Calculated properties

With PBE, we obtain for Ge3 O8 Si1 in No. 10 a conduction-band effective mass of 0.27 m_0.

Calculations on TaWMoP3 in Pm with LDA yield an electronic density of states near the Fermi level (within about 0.4 eV) of 0.402 states/eV per atom.